Computed values

Q: What does r2SCAN give for SnSO₅ (Pnma)?
A: The electron effective mass m* is 0.36 m₀.

Task: estimate the LDA result for K₃ScCl₆ (Fm-3m) (remark: doubtful).
Answer: electron effective mass m* 2.25 m₀

Task: estimate the r2SCAN result for NaLi₂CuHfSe₄ (P-42m).
Answer: electron effective mass m* 0.88 m₀

Q: What does r2SCAN give for ottemannite tin sesquisulfide (ε_biax = +1% in the (010) plane) (remark: doubtful)?
A: The electron effective mass m* is 0.77 m₀.

Task: estimate the PBE result for HfSnS₄ (P3m1).
Answer: electron effective mass m* 0.55 m₀

Task: estimate the TASK result for MgCdS2 (R-3m) (-0.75% biaxial strain in the (0001) plane).
Answer: electron effective mass m* 0.35 m₀

Task: estimate the PBE+D3(BJ) result for Hf₂ZrS₅Se (P3m1).
Answer: electron effective mass m* 0.62 m₀

Task: estimate the PBEsol result for LiMnPO4 (Pnma) (+1.5% uniaxial strain along [001]) (remark: not the ground state).
Answer: electron effective mass m* 4.30 m₀

Task: estimate the r2SCAN result for a sheet of SnPt2S2Te3Se (+2.4% uniaxial strain along a shortest lattice vector).
Answer: electron effective mass m* 3.83 m₀

Q: What does PBEsol give for ordered Si₀.₇₅Ge₀.₂₅O₂ (R-3) ((0001) in-plane biaxial strain of +3%, no out-of-plane cell relaxation)?
A: The electron effective mass m* is 0.31 m₀.

Q: What does r2SCAN give for ordered Ga₀.₅Al₀.₅As (Cm)?
A: The electron effective mass m* is 0.13 m₀.

Q: What does PBEsol give for In₃AlB₂N₆ (Cm) (at the lattice parameters of Ga₃AlB₂N₆)?
A: The electron effective mass m* is 0.39 m₀.